Na2TiSb2O8 (space group C2/m) was studied in r2SCAN+rVV10, where its volume equals 13.0 Å³/atom.